At the DFT-r2SCAN level, Zr₅Ni₂Pt₃In₃Sb₂ (No. 5) shows a ΔEf of -0.89 eV/atom. At the r2SCAN+rVV10 level, CaY3ZnInSe8 (Pmn21) shows a ΔEf of -1.73 eV/atom. At the DFT-r2SCAN level, Sc2Ti3Ge3 (P63/mcm) shows a ΔEf of -0.68 eV/atom. At the DFT-r2SCAN level, Mn₅GaB₂ (No. 140) shows a ΔEf of -0.23 eV/atom. At the DFT (LDA) level, KSc9Mg9B30 (P31m) shows a ΔEf of -0.53 eV/atom. According to DFT-HSE06, Cs₁₁TlBi₄O₁₂ (No. 146) has a ΔEf of -1.25 eV/atom. At the DFT-HSE06 level, LiMg14InSeS15 (Amm2) shows a ΔEf of -1.50 eV/atom. At the r2SCAN+rVV10 level, CaY₂HfTe₆ (No. 162) shows a ΔEf of -1.47 eV/atom.